Calculated properties

DFT-r2SCAN predicts that the Σ57 (445)[1-10] symmetric tilt grain boundary in CsCl-type IrAl has a shortest aluminum-aluminum distance of 2.63 Å, a smallest distance between an aluminum atom and any iridium atom of 2.39 Å and a shortest iridium-iridium distance of 2.53 Å.
r2SCAN+rVV10 gives the band of the O-H stretch of OH bonded to Hf (the 2nd highest in wavenumber of 3 such; one mode per cell) at the reacting site before the step Hf-O-H* + ZrCl4 → Hf-O-ZrCl3* + HCl (earlier: HfCl4 binds at O-H and loses Cl as HCl, then H2O replaces the grafted group's Cl with OH, releasing HCl (three times)) on α-cristobalite SiO2(101) slab bearing 4.9 single silanols (≡Si-OH) per square nanometer of surface (1.6 nm² cell) (remark: not checked against measurements) a per-cell infrared absorption intensity for light polarized normal to the surface of 0.3 km/mol.
DFT-r2SCAN gives the Σ43 (335)[1-10] symmetric tilt grain boundary in fcc Rh (remark: this method missed its lab check; a lower structure may exist) a grain boundary formation energy of 1.221 J/m2 and a V_exc per unit area of 0.20 Å.
scalar-relativistic r2SCAN gives a pair of neutral Nb and Cs atoms in vacuum (lowest electronic state found) an E(next) − E(lowest) for the electron configurations found at R = 1.2 Å of 0.87 eV, an E(next) − E(lowest) for the electron configurations found at R = 1.3 Å of 0.69 eV, an E(next) − E(lowest) for the electron configurations found at R = 1.4 Å of 0.48 eV, an E(next) − E(lowest) for the electron configurations found at R = 1.5 Å of 1 eV, an E(next) − E(lowest) for the electron configurations found at R = 1.8 Å of 0.98 eV and an E(next) − E(lowest) for the electron configurations found at R = 2 Å of 0.40 eV.
B2GP-PLYP-D3(BJ)//ωB97X-D3(BJ) gives the gas-phase dissociative electron attachment e⁻ + MoCp(CO)3 → Mo(CO)3 + Cp⁻ (remark: not checked against measurements) a 0 K thermochemical threshold energy of 2.21 eV.
optB88-vdW//rev-vdW-DF2 gives SiH2N(C(CH3)(NCH3))(CH3)* → SiHN(C(CH3)(NCH3))(CH3)* + H* on the Ni-terminated δ-Ni2Si(100) surface (b < a < c) (remark: the same calculation in rev-vdW-DF2 missed its lab check) an intrinsic activation energy of the surface step, from the adsorbed reactant of 0.38 eV.
DD-PBE0 on HSE06 geometries gives an aluminum vacancy defect adjacent to oxygen-site chlorine (VAl–ClO) in α-aluminum oxide [R-3c, no. 167] (charge +1, spin 1/2, about C1 symmetry, nucleus: Al with 6 O at 1.81 to 2.01 Å, 1.92 Å from the atom with the most spin) (remark: the ground state is unsure; the isotropic part lacks core polarization) a ²⁷Al isotropic hyperfine coupling constant of -18.1 MHz and a b(²⁷Al) = (A∥ − A_iso)/2 of 0.99 MHz.
ωB97M-V//ωB97X-D3(BJ) predicts that the gas-phase ion-pair formation e⁻ + P(OEt)3 → P(OEt)2⁺ + OEt⁻ + e⁻ (remark: not checked against measurements) has a 0 K thermochemical threshold energy of 8.52 eV.
harmonic transition-state theory on optB88-vdW//rev-vdW-DF2 gives the reaction TiCpCl3* → TiCl3* + (Cp)* on Si-terminated TiSi(210) (axes b < c < a) (remark: the same calculation in rev-vdW-DF2 missed its lab check on barriers; DFT didn't follow the whole path) a log₁₀ of the forward rate constant kf (s⁻¹) at 200 °C of 5.1, a log₁₀ of the forward rate constant kf (s⁻¹) at 300 °C of 6.5, a log₁₀ of the forward rate constant kf (s⁻¹) at 400 °C of 7.5, a 300 °C reverse rate constant per site at unit coverages, log10(k/s⁻¹) of 3.8 and a log10 of the reactive uptake coefficient per gas-surface collision at T = 300 °C of 0.0.
PBE0-D3(BJ)//ωB97X-D3(BJ) gives the gas-phase ion-pair formation e⁻ + GeF4(OMe2) → GeF3(OMe2)⁺ + F⁻ + e⁻ (remark: not checked against measurements) a 0 K thermochemical threshold energy of 8.88 eV.
LAK on r2SCAN geometries predicts that an O atom (bonded to 1 In and 3 Zn; 3.63 Å from the defect) at interstitial H (charge -1; as H on metal; nearest metals Zn at 1.6 Å, Zn at 1.9 Å, In at 2.7 Å, Zn at 2.9 Å and Zn at 2.9 Å) in a-In-Zn-O (cation ratio In:Zn = 1:3) (remark: such values missed their lab check; a learned potential made the glass; usually not the lowest form at this charge; includes a lasting rearrangement of the glass) has a NQCC C_Q for ¹⁷O of 3.35 MHz.
harmonic transition-state theory on optB88-vdW//rev-vdW-DF2 gives the reaction Ru(EtCp)(dmpd)* + O* → Ru(dmpd)* + cyclo[C(CH2CH3)(O)CHCHCHCH]* on Ru(10-15) (dmpd: 2,4-dimethylpentadienyl) (remark: the same calculation in rev-vdW-DF2 missed its lab check on barriers; the saddle is only one stage's, and another may be higher; a lower path, on which other bonds change too, may exist; the barrier may be far too high, as the path may not begin at the reactant's lowest pose; DFT didn't follow the whole path) a lg(kf/s⁻¹) at 200 °C, site-normalised, unit coverages of -15.5, a lg(kf/s⁻¹) at 300 °C, site-normalised, unit coverages of -10.6, a lg(kf/s⁻¹) at 400 °C, site-normalised, unit coverages of -7.1 and a 300 °C reverse rate constant per site at unit coverages, log10(k/s⁻¹) of -12.0.
LAK on r2SCAN geometries predicts that an O atom (bonded to 2 In, 1 Ga and 1 Zn; 2.97 Å from the defect) at interstitial H (charge +1; as a hydroxyl; nearest metals Zn at 2.5 Å, In at 2.7 Å, In at 2.7 Å, In at 2.7 Å and Zn at 2.9 Å) in a-In–Ga–Zn–O with cation ratio In:Ga:Zn = 2:1:3 (remark: such values missed their lab check; a learned potential made the glass; includes a lasting rearrangement of the glass) has a NQCC C_Q for ¹⁷O of 2.20 MHz.
B2GP-PLYP-D3(BJ)//ωB97X-D3(BJ) gives the gas-phase reaction e + InCl2Br → InCl2 + Br⁺ + 2e (remark: not checked against measurements) a 0 K thermochemical threshold energy of 14.82 eV.
detailed balance with unit sticking on rev-vdW-DF2 predicts that cyclo[CH(SiH3)CHCHCHCH] in the adsorbed state on the silicon-terminated (10-11) facet of the hexagonal polymorph of MoSi2 (remark: this method missed its lab check on binding energies) has a lg(k_des/s⁻¹) at T = 200 °C of 5.9, a lg(k_des/s⁻¹) at T = 300 °C of 8.0 and a lg(k_des/s⁻¹) at T = 400 °C of 9.4.
transition-state theory on r2SCAN+rVV10 predicts that MoOF4 adsorbed on a full inhibitor layer of acetylacetone (enol) (bound by Hacac + NH2* → C5H7O2* + NH3; 3.4 per nm²) on amorphous Si3N4 with 4.3 NH2 and 4.3 NH per nm² (1.16 nm² cell) (remark: not checked against measurements; one patch of a glass that a learned potential made; the slab has a lower form; with estimated vibrations) has an activation energy for molecular desorption from the Arrhenius equation at 400 °C of 1.21 eV, a log10 A (s⁻¹), molecular desorption, 400 °C of 15.9, a log10 k_des (k_des in s⁻¹) for desorption of the intact molecule at 250 °C of 4.2, a log10 k_des (k_des in s⁻¹) for desorption of the intact molecule at 400 °C of 6.8 and a log10 k_des (k_des in s⁻¹) for desorption of the intact molecule at 550 °C of 8.5.
rev-vdW-DF2 gives atomic H on the Si-terminated MnP-type RhSi(011) surface (axes b < a < c, 1.3 H atoms/nm², most stable site) a H z-coordinate relative to the top atoms of the clean slab (positive towards vacuum) of 0.53 Å, a r(H–nearest Rh) of 1.74 Å and a q_Bader(H) of -0.12 e.
HSE06 on r2SCAN geometries gives a Ga atom (bonded to 4 O; 3.29 Å from the defect) at an O vacancy holding two H (charge 0; as two H on metals; the missing O was bonded to 3 Ga; nearest metals Ga at 1.6 Å, Ga at 2.0 Å, Ga at 2.1 Å, Ga at 3.5 Å and Ga at 3.5 Å) in a-Ga-Zn-O (cation ratio Ga:Zn = 5:1) (remark: such values missed their lab check; a learned potential made the glass) a C_Q (e²qQ/h) of ⁷¹Ga of 23.9 MHz.
transition-state theory on rev-vdW-DF2//r2SCAN+rVV10 gives the reaction butanal → butanal* (bound by its C and its O) on hydroxylated m-ZrO2(-111) slab carrying 4.5 bridging OH per nm² (1.33 nm² cell, gas at 10 Pa) (remark: this method missed its lab check on sticking probabilities; includes a rearrangement of the surface; with estimated vibrations) a log10[k(250 °C)/s⁻¹] for the adsorbed precursor state reacting of 11.1.
LDA on r2SCAN+rVV10 geometries predicts that Al in place of Zr paired with a vacancy of O at the 180° domain wall on (100) in polar orthorhombic (Pca21) ZrO2 (with the tetragonal pattern reversed and the polar layers in register, charge +1, defect at (0, 0, 0) and (-0.25, -0.25, 0.25) of the non-polar parent's cell, 3-fold O site, one defect per 51 Å² of wall, wall moving with oxygen crossing the cation plane) (remark: not checked against measurements) has a ΔE‡ for motion of the undefected domain wall, same area of wall of 0.103 eV.
transition-state theory with Eckart tunneling on CCSD(T)//ωB97X-D3(BJ) predicts that the gas-phase reaction MoO2I2 + HCOOH → MoO2(HCOO)I + HI (remark: the same calculation in ωB97M-V missed its lab check on rates; its basis overbinds saddles with such heavy atoms, so the barrier is probably too low) has a log10 rate constant (cm3 molecule-1 s-1, 100 °C, high-P limit) of -22.0, a log10 rate constant (cm3 molecule-1 s-1, 200 °C, high-P limit) of -20.4, a log10 rate constant (cm3 molecule-1 s-1, 300 °C, high-P limit) of -19.4 and a log10 rate constant (cm3 molecule-1 s-1, 400 °C, high-P limit) of -18.6.
rev-vdW-DF2 predicts that the dissociation step MoO(NH)(ad) → MoO(ad) + NH(ad) on β-Mo2N(001) with mixed Mo/N termination (remark: this method puts whole depositions too far uphill) has a ΔrE for separately adsorbed species of 0.89 eV.
ωB97X-D3(BJ) predicts that the saddle point for the gas-phase ZrCl4 + HI → ZrCl3I + HCl protonolysis reaction (singlet path) has an absolute frequency of the imaginary mode of 455 cm-1 and a q_Hirshfeld (first reactant fragment) of -0.05 e.
LAK on r2SCAN geometries predicts that a Ga atom (neighbours O at 1.81, 1.82 and 1.93 Å; nearest metal Zn at 2.96 Å; 1.62 Å from the defect) with the most spin in its sphere at an O vacancy (charge +1; the missing O was bonded to 2 Ga and 1 Zn; nearest metals Ga at 1.6 Å, Zn at 1.8 Å, Ga at 2.0 Å, Ga at 3.3 Å and Ga at 3.4 Å) in a-In–Ga–Zn–O with cation ratio In:Ga:Zn = 1:1:4 (remark: a learned potential made the glass; it may ionize in a larger cell; this form is never the stable one in HSE06) has a s-like net spin within the atom's PAW radius of 0.075 electrons, a p component of the local spin magnetization in the PAW sphere of 0.082 electrons and a net spin of d character in the atom's projector augmented-wave sphere of 0.013 electrons.